- Gd:HfO2 in the antipolar Pbca phase, 6.25 cation% Gd, with compensating V_O on 1.56% of O sites, lattice-matched to the polar phase's (111) plane under -1% biaxial strain, own minimum-energy orientation, cation disorder from a single Hf30Gd2O63 SQS: HSE06 on r²SCAN+rVV10 geometries (remark: not checked against measurements; 4f levels left out) HOMO energy relative to the polar Pca2_1 film, anion-aligned -0.13 eV, conduction band minimum relative to that of the polar Pca21 film (aligned at the anions) 0.56 eV
- tetragonal-phase ZrO2 with space group P42/nmc, epitaxial constraint: polar phase (011), biaxial strain 0%, orientation chosen by lowest energy for this phase: HSE06 on r²SCAN+rVV10 geometries (remark: not checked against measurements) HOMO energy relative to the polar Pca2_1 film, anion-aligned -0.19 eV, conduction band minimum relative to that of the polar Pca21 film (aligned at the anions) 0.04 eV